Calculated properties

Within optB88-vdW//r2SCAN+rVV10, the reaction Ta(NMe2)5 → TaC8H24N4* + C2H6N* (Ta(NMe2)5 = pentakis(dimethylamido)tantalum) on bare Mo(110) (1.12 nm² cell) (remark: r2SCAN+rVV10 missed its lab check on barriers; the adsorbed molecule has a nearly broken bond; the saddle may be that of another motion) is found to have an activation barrier (from the adsorbed state) of 0.95 eV. Within RPBE//r2SCAN+rVV10, the reaction Ge2H6(g) → Ge2H5* + H* (dissociative adsorption) at neighbouring atoms of two dimers in one row (bare Ge and bare Ge) on clean Si(001)-2x1 (2.36 nm² surface cell) (remark: r2SCAN+rVV10 missed its lab check on barriers) is found to have an activation barrier (from the adsorbed state) of 0.49 eV, a transition-state energy (relative to the separated reactants) of 0.46 eV and a reverse barrier of 1.37 eV. Within ωB97M-V//r2SCAN+rVV10, the reaction Ru(PhEt)(Et-chd) → Ru(PhEt)* + Et-chd (Ru(PhEt)(Et-chd) = (1-ethyl-1,4-cyclohexadiene)(ethylbenzene)ruthenium) on β-Si₃N₄(0001) with 6.0 × 10¹⁴ cm⁻² OH and 6.0 × 10¹⁴ cm⁻² NH (1.50 nm² supercell) (remark: r2SCAN+rVV10 missed its lab check on barriers; a lower path may exist; from a constrained structure, not a true saddle; the slab has a lower form) is found to have an activation barrier (from the adsorbed state) of 2.73 eV and a transition-state energy (relative to the separated reactants) of 1.71 eV. The etch step H2O2(g) → H2O (near the surface, with no covalent bond to it) + O (on its neighbour Si and the site's own Si), with the surface's Si-Si (the named bond) parted (the first reaction of H2O2 near the Si-Si back bond of (*Si)3SiF) on Si(111) with one H bonded to every outermost Si atom (1.15 nm² surface cell) was studied in r2SCAN+rVV10 (remark: this method missed its lab check on barriers; another bond may react more easily), where its activation barrier (from the adsorbed state) equals 0.70 eV, its transition-state energy (relative to the separated reactants) equals 0.41 eV, its reverse barrier equals 5.33 eV and its overall barrier (largest rise from any state to a later one) equals 0.70 eV. Within optB88-vdW//r2SCAN+rVV10, the reaction O-H* + HfCp2Cl2 → O-Hf(C5H5)2Cl* + HCl (HfCp2Cl2 = dichlorobis(cyclopentadienyl)hafnium) on methylated amorphous SiO₂ with 2.8 Si-CH₃/nm² and 1.4 OH/nm² (model of SiOCH) (1.45 nm² supercell) (remark: r2SCAN+rVV10 missed its lab check on barriers; one patch of a glass that a learned potential made; the slab may have a lower form) is found to have an activation barrier (from the adsorbed state) of 0.66 eV and a transition-state energy (relative to the separated reactants) of -0.41 eV. Within ωB97M-V//r2SCAN+rVV10, the reaction O-H* + SiCl4 → O-SiCl3* + HCl (first ligand exchange) on hydroxylated m-ZrO₂(1̄11) (4.5 bridging OH nm⁻²) (1.33 nm² surface cell) (remark: r2SCAN+rVV10 missed its lab check on barriers; the products lie above the transition state; the saddle covers only part of the step) is found to have an activation barrier (from the adsorbed state) of 0.70 eV, a transition-state energy (relative to the separated reactants) of -1.33 eV and an overall barrier (largest rise from any state to a later one, desorption included) of 0.78 eV. The reaction Al-O + CH3OH → Al-OCH3 + H-O of one molecule with one Al-O bond in amorphous Al2O3 (at one 1.91 Å bond picked as typical, with the attacked Al bonded to 5 O, and the leaving O to 4 Al at angles of 91°, 92° and 156° to the bond) was studied in r2SCAN+rVV10 (remark: barely checked against measurements; a learned potential made the glass; other bonds change too; probably about 0.2 eV too low, to judge by coupled cluster on molecules; the search is unsure in glasses with a metal; the attacked bond doesn't fully break), where its activation barrier (from the molecule's lowest state beside the bond) equals 1.54 eV. The reaction Cl* + H* → HCl(g) (recombinative desorption; both atoms leave one Ge atom) with both atoms from the first of two neighbouring top atoms that aren't dimerised (GeH-Cl and GeH-H) on otherwise H-covered Ge(001)-(2×1) with an in-plane strain of −3.0% (2.41 nm² surface cell) was studied in r2SCAN+rVV10 (remark: this method missed its lab check on barriers), where its activation barrier equals 1.85 eV and its reverse barrier (from the adsorbed products) equals 0.67 eV. Within RPBE//r2SCAN+rVV10, the reaction Sn (second layer) + Si (top layer) → Sn (top layer) + Si (second layer) (direct exchange between the top two layers; the two bonded atoms swap places directly, with no adatom or vacancy to help) on clean Si(001)-2×1 with +1.5% in-plane biaxial strain (2.44 nm² surface cell) (remark: not checked against measurements; a bare dimer is flat rather than buckled in some state; on this stretched face a flat dimer may be lower) is found to have an activation barrier of 1.01 eV and a reverse barrier (from an intermediate) of 1.49 eV. Within rev-vdW-DF2//r2SCAN+rVV10, the reaction O-H* + Ru(EtCp)(NC4H4) → O-Ru(EtCp)* + pyrrole (Ru(EtCp)(NC4H4) = (ethylcyclopentadienyl)(pyrrolyl)ruthenium) on amorphous HfO₂ with 6.7 OH/nm² (1.19 nm² supercell) (remark: r2SCAN+rVV10 missed its lab check on barriers; one patch of a glass that a learned potential made) is found to have an activation barrier (from the adsorbed state) of 1.56 eV and a transition-state energy (relative to the separated reactants) of -0.05 eV. The ligand transfer F* + AlCl2(CH3) → Cl* + AlFCl(CH3), which hands Cl to the added Al atom (originally bonded to 5 F) on α-AlF₃(011̄2) with one extra AlF₃ formula unit (1.92 nm² surface cell) was studied in rev-vdW-DF2//r2SCAN+rVV10 (remark: r2SCAN+rVV10 missed its lab check on barriers; a higher saddle may lie on the way; a lower path may exist; the barrier may be largely the molecule's release from another site), where its activation barrier (from the adsorbed state) equals 2.65 eV, its transition-state energy (relative to the separated reactants) equals 0.32 eV, its reverse barrier (from the adsorbed products) equals 1.57 eV and its overall barrier (largest rise from any state to a later one, desorption included) equals 2.65 eV. The reaction Si-O + NH3 → Si-NH2 + H-O of one molecule with one Si-O bond in amorphous phase of MgSiO₃ (at the bond with the lowest TS energy found) was studied in rev-vdW-DF2 on r2SCAN+rVV10 geometries (remark: barely checked against measurements; a learned potential made the glass; probably about 0.2 eV too low, to judge by coupled cluster on molecules; the search is unsure in glasses with a metal; the attacked bond doesn't fully break; a higher saddle may lie on the way; includes the molecule's move from another atom, where it may react more easily), where its activation barrier (from the molecule's lowest state beside the bond) equals 1.54 eV.